First-principles data

* m-ZrO2 (100) slab in vacuum (P21/c, 6 cation layers), 1 HCl adsorbed on each surface per 28 Å² cell: LDA on r2SCAN+rVV10 geometries (remark: not checked against measurements) specific surface energy (mean of both faces, relative to the crystal and free HCl at 0 K) 0.57 J m⁻², excess energy over the bulk monoclinic (P21/c) polymorph and free HCl molecules at 0 K 164.7 meV per cation, average adsorption energy E_ads per HCl molecule, referenced to the clean slab (negative if favourable) -2.154 eV
* vacuum-separated Hf0.5Zr0.5O2 (111) slab containing 5 cation planes and constructed from the nonpolar orthorhombic structure (space group Pbcn), indexing basis (a, b, c) = (4.9, 5.7, 5.2) Å, interleaved Hf and Zr planes, ε∥ = +3% (biaxial), both faces bare: LDA on r2SCAN+rVV10 geometries (remark: not checked against measurements; it may have no barrier to the lower form; only metastable) specific surface energy (mean of both faces, relative to the equally strained crystal) 1.48 J m⁻², energy above the unstrained bulk P21/c phase 759.0 meV per cation, vacuum level offset ΔE_vac (positive polar face minus negative polar face) -0.08 eV
* a free-standing (100) film of 6 cation layers cut from antipolar orthorhombic (Pbca) HfO2, indexed on a 10.0 × 5.2 × 5.0 Å cell, with 1 × (O replaced by NH) on each face per 26 Å² cell: r2SCAN+rVV10 (remark: not checked against measurements) specific surface energy (mean of both faces, relative to the crystal and free NH3 and H2O at 0 K) 3.07 J m⁻², relative energy ΔE with the bulk m-phase (P21/c) and isolated NH3 and H2O at 0 K as reference states 864.5 meV per cation, energy of the parent bulk crystal relative to the bulk monoclinic (P21/c) phase 24.0 meV per cation, ΔE_rxn of the bare slab with NH3, evolving H2O, per O exchanged for NH (negative if exothermic) 1.153 eV